{"compound": "thermal ALD of TiSi2 on Si/Ti-terminated C54-TiSi2(131) (axes a < b < c) from Ti(N(CH3)2)3Cp, then SiHCl3, then H2", "system": "doses: 10 Pa for 2 s then 100 Pa for 10 s then 100 Pa for 10 s, with 5 s purges", "method": "a mean-field microkinetic model on r²SCAN+rVV10//rev-vdW-DF2 (worse than guessing on published processes)", "remark": "this model missed its lab check; the precursor already loosens a ligand as it lands; the model has no sink for the precursor's carbon, so any that stays limits growth; some by-products' volatility is assumed; saturation is unsure, as dense layers rebuild the surface; no growth of TiSi2, with solid Si3N4 favoured; that may be false, as this functional puts deposition too far uphill; not yet steady", "net Si loading per cycle at T = 400 °C [atoms/nm²]": 0.081, "net Ti loading per cycle at T = 400 °C [atoms/nm²]": 0.041}
{"compound": "three-step thermal ALD of Ti5Si3 on Si/Ti-terminated Ti5Si3(0001) (Ti(CH3CH(CH3)O)4 pulse, then SiHCl3, then H2)", "system": "doses: 10 Pa for 2 s then 100 Pa for 10 s then 100 Pa for 10 s, with 5 s purges", "method": "a mean-field microkinetic model on rev-vdW-DF2 (worse than guessing on published processes)", "remark": "this model missed its lab check; the model has no sink for the precursor's carbon, so any that stays limits growth; some by-products' volatility is assumed; etching; that may be false, as this functional puts deposition too far uphill; the amount may depend on the film's assumed reach", "net Si loading per cycle at T = 300 °C [atoms/nm²]": -2.3, "net Ti loading per cycle at T = 300 °C [atoms/nm²]": -3.8, "net Si loading per cycle at T = 400 °C [atoms/nm²]": -5.6, "net Ti loading per cycle at T = 400 °C [atoms/nm²]": -9.4}
{"compound": "thermal ALD of ZrSi2 on Si-terminated ZrSi2(021) (axes c < a < b) from ZrF4, then SiH2Cl2", "system": "doses: 10 Pa for 2 s then 100 Pa for 10 s, with 5 s purges", "method": "a mean-field microkinetic model on rev-vdW-DF2 (worse than guessing on published processes)", "remark": "this model missed its lab check; some by-products' volatility is assumed; no growth of ZrSi2; that may be false, as this functional puts deposition too far uphill", "net Si loading per cycle at T = 300 °C [atoms/nm²]": 0.011, "net Zr loading per cycle at T = 300 °C [atoms/nm²]": 0.0056, "net Si loading per cycle at T = 400 °C [atoms/nm²]": 0.090, "net Zr loading per cycle at T = 400 °C [atoms/nm²]": 0.046}